Calculated properties

TASK predicts that an O atom in an interstitial position near the boundary between orthorhombic HfO2(100) and amorphous SiO2 (4.8 Å from interface 1 in a-SiO2, bonded to 2 Si for q = 0 and to 2 Si for q = -2) (remark: one site in one model; shallow levels aren't counted; the defect moves or rebonds away from this site; its depth differs with its charge) has a lowest-energy charge state with the Fermi level at the valence-band maximum of orthorhombic HfO2 of 0.00 e and a lowest-formation-energy charge state at the CBM of orthorhombic HfO2 of -2 e.